{"formula": "Mg2NiAu4", "sg": "I4/mmm", "case": "neutral Ni_Au, 28-atom cell, from the pure elements", "xc": "SOGGA", "formation energy [eV]": 0.70}
{"formula": "SrCuSF", "sg": "P4/nmm", "case": "P substituting for S, 1 in 8", "xc": "WC", "remark": "doubtful: it includes the strain energy of another functional's geometry", "substitution energy [eV]": 1.57}
{"formula": "MnNi6Zn", "sg": "P4/mmm", "case": "neutral V_Ni (site 1 of 2), 32-atom cell, from the pure elements", "xc": "MACE-MPA-0 (machine-learned potential)", "formation energy [eV]": 1.47}
{"formula": "cubic Laves phase GdIr2", "case": "Lu_Gd, 1 in 8", "xc": "HSE06", "substitution energy [eV]": -0.15}
{"formula": "Sc3AlO", "sg": "Pm-3m", "case": "neutral B_i, 40-atom cell", "xc": "HSE06", "density of states within about 0.4 eV of the Fermi level [states/eV per atom]": 0.506}
{"formula": "Mg5PdZn2", "sg": "Fmmm", "xc": "rev-vdW-DF2", "density of states within about 0.4 eV of the Fermi level [states/eV per atom]": 0.316}
{"formula": "LaYBi", "sg": "P4/nmm", "case": "(100) face, 4.6 Å film", "xc": "PBEsol", "work function [eV]": 3.01}
{"formula": "Sc4Rh2CuZn", "sg": "R-3m", "case": "(10-10) face, 3.9 Å film", "xc": "r2SCAN+rVV10", "density of states within about 0.2 eV of the Fermi level [states/eV per atom]": 0.839}
{"formula": "CuAu-ordered CuInS2", "sg": "P-4m2", "xc": "HSE06", "calculated widest gap near the Fermi level [eV]": 1.163, "calculated gap between filled and empty levels [eV]": 1.163, "lab value": "CuInS2 (chalcopyrite, I-42d): band gap = 1.53 eV (300 K)"}
{"formula": "Ga5N3Se3", "sg": "Pmm2", "xc": "PBEsol", "formation energy [eV per atom]": -0.42}
{"formula": "Tl3SeF", "sg": "P21/m", "case": "(010) face, 8.5 Å film", "xc": "PBEsol", "ionization potential [eV]": 4.46}
{"formula": "chalcopyrite CuBSe2", "sg": "I-42d", "case": "P_Cu, 1 in 8", "xc": "PBEsol", "substitution energy [eV]": 2.93}
{"formula": "YPd3Au4", "sg": "I4/mmm", "case": "(100) face, 4.1 Å film", "xc": "HSE12", "remark": "doubtful", "density of states within about 0.2 eV of the Fermi level [states/eV per atom]": 0.296}
{"formula": "ZrSSe", "sg": "P3m1", "case": "As_Se (site 4 of 4), 25% As", "xc": "LDA", "remark": "doubtful", "net spin moment of the cell [μB]": 0.087, "largest spin moment on one atom [μB]": 0.025}
{"formula": "RuCo3Ni3", "sg": "I4mm", "xc": "r2SCAN", "net magnetic moment [μB per atom]": 1.14}
{"formula": "arsenopyrite-type IrN2", "case": "Ta_Ir, 1 in 12", "xc": "MACE-MPA-0 (machine-learned potential)", "remark": "doubtful", "substitution energy [eV]": -2.62}
{"formula": "IrPd3Al4", "sg": "R3", "case": "In_Al (next to 6 Al, 2 Ir and 5 Pd), 1 in 16", "xc": "r2SCAN", "density of states within about 0.4 eV of the Fermi level [states/eV per atom]": 0.366}
{"formula": "TaWMoSe6", "sg": "Cm", "xc": "r2SCAN+D3(BJ)", "mean spacing of the layers [Å]": 6.397}
{"formula": "Ag8Sn", "sg": "I4/mmm", "case": "(001) face, 8.1 Å film", "xc": "PET-OMat-S (machine-learned potential)", "surface energy [J/m²]": 0.76}
{"formula": "BaRhIrSn2", "sg": "I-4m2", "case": "(100) surface, 4.4 Å film", "xc": "r2SCAN+SOC", "density of states within about 0.2 eV of the Fermi level [states/eV per atom]": 0.707}
{"formula": "Ca4AlSn3", "sg": "I4/mcm", "case": "(101) face, 8.0 Å film", "xc": "PBEsol", "density of states within about 0.2 eV of the Fermi level [states/eV per atom]": 0.554}
{"formula": "W3MoS5Te3", "sg": "Pm", "xc": "PBE0-1/3", "remark": "doubtful", "calculated widest gap near the Fermi level [eV]": 1.529, "calculated gap between filled and empty levels [eV]": 1.529}
{"formula": "LaPd2Sb2", "sg": "Cmme", "case": "Y substituting for La, 1 in 6", "xc": "r2SCAN", "substitution energy [eV]": 0.99}
{"formula": "CsRbLi2Mo2O8", "sg": "P3", "xc": "HSE06", "energy of mixing from RbLiMoO4 and CsLiMoO4 in the P63 structure [meV/atom]": 1.233}